First-principles data

Crystal  Symmetry  System  Theory  Remark  Result
InGaZnO4 in the amorphous state  -  Zn atom (bonded to 4 O; 3.93 Å from the defect) at an O vacancy (charge 0; the missing O was bonded to 1 In and 3 Zn; nearest metals In at 1.5 Å, Zn at 2.0 Å, Zn at 2.1 Å, Zn at 2.2 Å and Ga at 3.9 Å)  HSE06 on r2SCAN geometries  such values missed their lab check; a learned potential made the glass  ⁶⁷Zn C_Q 15.2 MHz
1L HfSe2 on 1L GaSe with parallel alignment and AbbA-CaB stacking order  -  stacking written from the bottom layer up, anion sites capitalized, lattice mismatch fully accommodated by strain  optB86b-vdW  not checked against measurements; sensitive to the choice of valence shells  relative energy (AbbA BcA stacking taken as zero) 13.58 meV per unit cell; vertical separation between the closest atomic planes of neighboring layers 3.208 Å
vacuum-separated Hf0.5Zr0.5O2 (100) slab containing 6 cation planes and constructed from the nonpolar orthorhombic structure (space group Pbcn)  -  indexed on a 4.9 × 5.7 × 5.2 Å cell, Hf and Zr in alternate planes, in-plane lattice relaxed, with areas as cut, bare  r2SCAN+rVV10  the same calculation in HSE06 missed its lab check; the k-mesh can miss a band edge  E_vac − E_VBM(bulk) averaged over both surfaces 8.14 eV
niobium  Im-3m, #229  Ta on Nb's site at the 1/2⟨111⟩ edge dislocation, b = 1/2⟨111⟩, line direction ⟨112⟩, slip plane (110), defect spacing of 8.0 Å along the line  r2SCAN on PBEsol geometries  this method missed its lab check in other metals; only the best place tried, as it's hardly bound or is repelled  binding energy to the dislocation (positive = attractive) -0.02 eV
Σ33 (441)[1-10] symmetric tilt grain boundary in fcc Ir  -  -  DFT-r2SCAN  may include another fault beside the boundary  nearest-neighbor Ir-Ir distance (shortest) 2.48 Å
an adlayer of NH3 on Co(0001)  -  0.85 nm² cell  optB88-vdW//rev-vdW-DF2  not checked against measurements  integral adsorption energy per adsorbate at 1.2 nm⁻² (negative if bound) -0.90 eV; integral adsorption energy per adsorbate at 2.4 nm⁻² (negative if bound) -0.80 eV; integral adsorption energy per adsorbate at 3.5 nm⁻² (negative if bound) -0.71 eV; integral adsorption energy per adsorbate at 4.7 nm⁻² (negative if bound) -0.64 eV; integral adsorption energy per adsorbate at 5.9 nm⁻² (negative if bound) -0.53 eV
amorphous SiO2 with 4.1×10¹⁴ OH/cm²  -  full inhibitor layer of FC6H4NH2 (bound by FC6H4NH2 + OH* → C6H5NF* + H2O), supercell area 1.45 nm², surface density 3.4 molecules per nm²  optB88-vdW//r2SCAN+rVV10  r2SCAN+rVV10 missed its lab check on layers' densities and losses; one patch of a glass that a learned potential made; the full layer is unfavourable at 200 °C and 100 Pa; the slab has a lower form; this layer may not form  average reaction energy per molecule 0.02 eV; ΔE for re-adding the most weakly bound molecule to the layer 0.13 eV
Cu  Fm-3m  Ge on Cu's site  RPBE + defect scattering theory  -  dilute-limit defect resistivity per at.% 3.42 μΩ cm per at.%
w-aluminum nitride  -  carbon interstitial (C(i)), charge state +2  DFT-HSE06  from a small supercell, whose images affect the defect strongly  distance between C and its nearest N neighbour 1.17 Å; distance between C and its nearest Al neighbour 1.91 Å; distance from C to each of its 2nd to 3rd closest Al neighbors 2.40 Å
hydrolytic Ge–O scission in aqueous acid (H3O⁺) of the Ge(OH)3-OSiH3 cluster representing the oxide of SiGe  -  3 additional explicit water molecules, 1 M etchant, associative mechanism  DLPNO-CCSD(T)/CBS//B3LYP-D4 plus ωB97M-V/SMD solvation  this method missed its lab check; probably too high, as the hydronium must stay beside the bond  relative Gibbs energy of the pre-reactive complex (25 °C, separated reactants as zero) 32.2 kJ/mol; free energy of the Ge–O bond-forming transition state TS1 relative to the isolated reactants at 25 °C 56.2 kJ/mol; G(first intermediate, adduct) − G(separated reactants) at 25 °C 59.6 kJ/mol; Gibbs free energy of the second intermediate (adduct) relative to the separated reactants at 25 °C 68.8 kJ/mol; G_rel of the 3rd TS (Ge–O bond scission with H transfer, T = 25 °C, zero at isolated reactants) 68.7 kJ/mol; Gibbs free energy of the product complex relative to the separated reactants at 25 °C 50.2 kJ/mol
near-interface V_O, monoclinic HfO2(001) on amorphous SiO2  -  6.2 Å into the amorphous SiO2 from interface 1, at a site bonded to 2 Si, Fermi level at the VBM of monoclinic HfO2, against O2 molecules  DFT-HSE06  one site in one model; not checked against measurements  formation energy of the defect with charge q = +1 3.73 eV; formation energy of the defect with charge q = 0 4.87 eV
the reaction Ti(CH3)I3* + H* → TiI3* + CH4* on Al-terminated Al3Ti(110)  -  -  RPBE//rev-vdW-DF2  a lower path, on which other bonds change too, may exist  activation energy relative to the separately adsorbed reactants 1.08 eV
CrB-type scandium monosilicide  Cmcm, #63  structure optimized with r2SCAN, axes chosen so that b > a > c  LAK + Boltzmann transport with a constant mean free path  the same calculation in r2SCAN missed its lab check; so anisotropic that a polycrystal's value can lie far from the mean  ordinary Hall coefficient R0 at 295 K in a weak field parallel to a (negative for electron-like carriers) 0.247 ×10⁻¹⁰ m³/C; weak-field ordinary Hall coefficient at 295 K with the magnetic field along the b axis 0.304 ×10⁻¹⁰ m³/C; RH (ordinary, B → 0, B ∥ c, T = 295 K, negative if electron-like) 3.25 ×10⁻¹⁰ m³/C; orientationally averaged weak-field ordinary Hall coefficient at 295 K 1.27 ×10⁻¹⁰ m³/C
gaseous Ga(GeH3)Cl  -  name: chloro(germyl)gallium  ωB97M-V//ωB97X-D3(BJ)  not checked against measurements  adiabatic EA 2.34 eV
Ge in place of one Ni atom 3.8 Å below the Si-terminated NiSi2(111) surface  -  -  rev-vdW-DF2  this method missed its lab check on pure metals  substitution energy of Ge for Ni relative to solid Ge and ferromagnetic bulk Ni 3.73 eV
C54-TiSi2(111) slab with one Nb atom substituted at the Ti site 1.0 Å below its Si-terminated surface  -  shortest axis a, longest axis c  r2SCAN+rVV10 on rescaled rev-vdW-DF2 geometries  the same calculation in rev-vdW-DF2 missed its lab check on pure metals; the clean surface is partly reconstructed  substitution energy of Nb for Ti relative to bulk Nb and bulk Ti 0.19 eV